PBEsol on HSE06 geometries gives the Hf–H complex (Hf_{Al}–H_{i}) in wurtzite AlN (P63mc) (charge -1, spin 1/2, about C1 symmetry, nucleus: Al with 4 N at 1.88 to 1.95 Å, 3.01 Å from the atom with the most spin) a quadrupole coupling eQVzz/h of ²⁷Al of -2.54 MHz and a net spin on the atom (in its Voronoi cell) of 0.120 electrons. r2SCAN on HSE06 geometries predicts that a Tc-for-Al substitution (Tc_{Al}) in α-Al2O3 (charge +2, spin 1, about C1 symmetry, nucleus: Al with 6 O at 1.81 to 2.04 Å, 2.89 Å from the atom with the most spin) has a quadrupole coupling eQVzz/h of ²⁷Al of -3.22 MHz and a net spin on the atom (in its Voronoi cell) of 0.004 electrons.